First-principles data

1. trigonal CoI2 (space group P-3m1): rev-vdW-DF2 incompressibility 30 GPa